DFT results

a-GeTeSe (atomic ratio Ge:Te:Se = 15:59:26)
functional: r2SCAN+rVV10
remark: a learned potential made the glass
material density: 5.153 g/cm^3
Young's modulus: 17.3 GPa
CN_avg: 2.37
bond length (mean): 2.618 angstrom
formation energy per atom: 0.00712 eV per atom

a-Si–Ca–O–N (21.2 at.% Si, 19.6 at.% Ca, 53.2 at.% O and 5.9 at.% N)
functional: r2SCAN+rVV10
remark: a learned potential made the glass
material density: 2.893 g/cm^3
Young's modulus: 85.8 GPa
⟨CN_cation⟩: 5.08
bond length (mean): 2.096 angstrom
formation energy per atom: -3.02 eV per atom

a-GeSbSe (atomic ratio Ge:Sb:Se = 6:17:77)
functional: a learned potential
mass density ρm: 4.622 g/cm^3
number density n: 32.42 atoms/nm³

a-Hf–Si–Zr–O–N (21.8 at.% Hf, 8.6 at.% Si, 5.4 at.% Zr, 49.4 at.% O and 14.8 at.% N)
functional: r2SCAN+rVV10
remark: a learned potential made the glass
material density: 7.446 g/cm^3
Young's modulus: 133 GPa
⟨CN_cation⟩: 5.62
bond length (mean): 2.050 angstrom
formation energy per atom: -3.02 eV per atom

a-Ta₁₅.₆Hf₆.₉Ti₅.₆Y₃.₁O₆₈.₈
functional: r2SCAN+rVV10
remark: a learned potential made the glass
material density: 7.296 g/cm^3
Young's modulus: 106 GPa
⟨CN_cation⟩: 5.99
bond length (mean): 2.036 angstrom
formation energy per atom: -3.29 eV per atom

CoTa amorphous alloy (atomic ratio Co:Ta = 81:19)
functional: r²SCAN
remark: a learned potential made the glass
material density: 11.21 g/cm^3
CN_avg: 12.5
bond length (mean): 2.589 angstrom
formation energy per atom: 0.0632 eV per atom

a-Hf₁₃.₇Ti₁₀.₆Y₅.₅Si₄.₅O₆₅.₈
functional: r2SCAN+rVV10
remark: a learned potential made the glass
material density: 6.268 g/cm^3
Young's modulus: 122 GPa
⟨CN_cation⟩: 5.88
bond length (mean): 2.055 angstrom
formation energy per atom: -3.52 eV per atom

amorphous Sn39Ga22Zn22Al17 oxide
functional: r2SCAN+rVV10
remark: a learned potential made the glass
material density: 5.644 g/cm^3
Young's modulus: 124 GPa
⟨CN_cation⟩: 5.12
bond length (mean): 1.983 angstrom
formation energy per atom: -2.02 eV per atom

a-Y₂₇Hf₅.₂Ta₄.₈O₆₃
functional: r2SCAN+rVV10
remark: a learned potential made the glass
material density: 6.183 g/cm^3
Young's modulus: 116 GPa
⟨CN_cation⟩: 6.25
bond length (mean): 2.231 angstrom
formation energy per atom: -3.73 eV per atom

amorphous Fe66B26Ga8
functional: r²SCAN
remark: a learned potential made the glass
material density: 7.262 g/cm^3
CN_avg: 11.9
bond length (mean): 2.442 angstrom
formation energy per atom: -0.00982 eV per atom

a-Mg₁₉.₃Al₁₃.₂B₁₁.₄O₅₆.₁
functional: r2SCAN+rVV10
remark: a learned potential made the glass
material density: 2.801 g/cm^3
Young's modulus: 106 GPa
⟨CN_cation⟩: 4.28
bond length (mean): 1.839 angstrom
formation energy per atom: -2.94 eV per atom

a-AsTe (atomic ratio As:Te = 19:81)
functional: a learned potential
mass density ρm: 5.685 g/cm^3
number density n: 29.12 atoms/nm³
⟨CN⟩: 2.562

a-GeS (atomic ratio Ge:S = 23:77)
functional: a learned potential
mass density ρm: 2.254 g/cm^3
number density n: 32.80 atoms/nm³
⟨CN⟩: 2.47

a-CoFeSiB (atomic ratio Co:Fe:Si:B = 38:21:14:27)
functional: r²SCAN
remark: a learned potential made the glass
material density: 7.096 g/cm^3
CN_avg: 11.6
bond length (mean): 2.375 angstrom
formation energy per atom: -0.0837 eV per atom

a-Si₂₅.₉Zn₁₁.₁O₆₃
functional: r2SCAN+rVV10
remark: a learned potential made the glass
material density: 2.889 g/cm^3
Young's modulus: 59.8 GPa
⟨CN_cation⟩: 3.94
bond length (mean): 1.721 angstrom
formation energy per atom: -2.62 eV per atom

a-Si₂₉.₆Li₇.₄O₆₃
functional: r2SCAN+rVV10
remark: a learned potential made the glass
material density: 2.293 g/cm^3
Young's modulus: 65.8 GPa
⟨CN_cation⟩: 3.93
bond length (mean): 1.689 angstrom
formation energy per atom: -2.90 eV per atom

amorphous Zr62Nb32Si6 oxide
functional: r2SCAN+rVV10
remark: a learned potential made the glass
material density: 5.030 g/cm^3
Young's modulus: 110 GPa
⟨CN_cation⟩: 6.16
bond length (mean): 2.067 angstrom
formation energy per atom: -3.33 eV per atom

amorphous Co71B19Sc10
functional: r²SCAN
remark: a learned potential made the glass
material density: 7.397 g/cm^3
bond length (mean): 2.477 angstrom
formation energy per atom: -0.0512 eV per atom

a-Si₁₈.₅B₁₄.₅Al₃.₃O₆₃.₇
functional: r2SCAN+rVV10
remark: a learned potential made the glass
material density: 2.112 g/cm^3
Young's modulus: 48.4 GPa
⟨CN_cation⟩: 3.60
bond length (mean): 1.546 angstrom
formation energy per atom: -2.81 eV per atom

a-In₃₆.₂Ge₃.₁O₆₀.₆
functional: r2SCAN+rVV10
remark: a learned potential made the glass
material density: 6.697 g/cm^3
Young's modulus: 99.6 GPa
⟨CN_cation⟩: 5.50
bond length (mean): 2.142 angstrom
formation energy per atom: -1.78 eV per atom

a-GeAsSe (atomic ratio Ge:As:Se = 7:25:68)
functional: r2SCAN+rVV10
remark: a learned potential made the glass
material density: 4.310 g/cm^3
Young's modulus: 13.8 GPa
CN_avg: 2.40
bond length (mean): 2.406 angstrom
formation energy per atom: -0.0559 eV per atom

a-Al₂₄.₈Ca₆.₉B₅.₇Si₃.₃O₅₉.₃
functional: r2SCAN+rVV10
remark: a learned potential made the glass
material density: 2.821 g/cm^3
Young's modulus: 97.0 GPa
⟨CN_cation⟩: 4.47
bond length (mean): 1.886 angstrom
formation energy per atom: -3.15 eV per atom

a-Si–B–Al–O–N (26.5 at.% Si, 10.1 at.% B, 5.5 at.% Al, 21.5 at.% O and 36.5 at.% N)
functional: r2SCAN+rVV10
remark: a learned potential made the glass
material density: 2.698 g/cm^3
Young's modulus: 168 GPa
⟨CN_cation⟩: 3.81
bond length (mean): 1.679 angstrom
formation energy per atom: -1.65 eV per atom

a-Si₂₈.₁Mg₇.₉O₆₄
functional: r2SCAN+rVV10
remark: a learned potential made the glass
material density: 2.310 g/cm^3
Young's modulus: 64.6 GPa
⟨CN_cation⟩: 4.10
bond length (mean): 1.716 angstrom
formation energy per atom: -2.94 eV per atom

WMo amorphous alloy (atomic ratio W:Mo = 76:24)
functional: r²SCAN
remark: a learned potential made the glass
material density: 16.51 g/cm^3
CN_avg: 13.0
bond length (mean): 2.890 angstrom
formation energy per atom: 0.377 eV per atom

a-GeTeSe (atomic ratio Ge:Te:Se = 32:53:15)
functional: r2SCAN+rVV10
remark: a learned potential made the glass
material density: 5.230 g/cm^3
Young's modulus: 21.9 GPa
CN_avg: 2.68
bond length (mean): 2.608 angstrom
formation energy per atom: 0.00283 eV per atom

a-Hf₂₉.₇Si₃.₇O₆₆.₇
functional: r2SCAN+rVV10
remark: a learned potential made the glass
material density: 8.794 g/cm^3
Young's modulus: 147 GPa
⟨CN_cation⟩: 6.18
bond length (mean): 2.074 angstrom
formation energy per atom: -3.64 eV per atom

a-Si–B–O–N (32.9 at.% Si, 4.9 at.% B, 40.4 at.% O and 21.8 at.% N)
functional: r2SCAN+rVV10
remark: a learned potential made the glass
material density: 2.450 g/cm^3
Young's modulus: 107 GPa
⟨CN_cation⟩: 3.83
bond length (mean): 1.647 angstrom
formation energy per atom: -2.13 eV per atom

amorphous Hf60Y40 oxide
functional: r2SCAN+rVV10
remark: a learned potential made the glass
material density: 7.819 g/cm^3
Young's modulus: 125 GPa
⟨CN_cation⟩: 6.37
bond length (mean): 2.185 angstrom
formation energy per atom: -3.79 eV per atom

a-Si–Mg–B–O–N (27.4 at.% Si, 12.6 at.% Mg, 2.1 at.% B, 32.4 at.% O and 25.5 at.% N)
functional: r2SCAN+rVV10
remark: a learned potential made the glass
material density: 2.819 g/cm^3
Young's modulus: 146 GPa
⟨CN_cation⟩: 4.18
bond length (mean): 1.816 angstrom
formation energy per atom: -2.07 eV per atom

a-Hf₁₂.₈Zr₉.₉Y₇.₁Sc₅.₇O₆₄.₅
functional: r2SCAN+rVV10
remark: a learned potential made the glass
material density: 6.656 g/cm^3
Young's modulus: 132 GPa
⟨CN_cation⟩: 6.35
bond length (mean): 2.154 angstrom
formation energy per atom: -3.75 eV per atom

amorphous Ta74La19Si7 oxide
functional: r2SCAN+rVV10
remark: a learned potential made the glass
material density: 7.261 g/cm^3
Young's modulus: 91.4 GPa
⟨CN_cation⟩: 5.98
bond length (mean): 2.087 angstrom
formation energy per atom: -3.18 eV per atom